Computed values

At the DFT (LDA) level, Te substituting for S (next to 4 Bi) in CsCuBi2S4 (space group P21/m) (1 in 16) (remark: doubtful: it includes the strain energy of another functional's geometry) shows a substitution energy of 1.3 eV.
At the DFT-HSE06 level, ordered Ga$_{0.2}$Al$_{0.8}$P$_{0.4}$Sb$_{0.6}$ (space group Cm) shows a volume of 25 Å3/atom.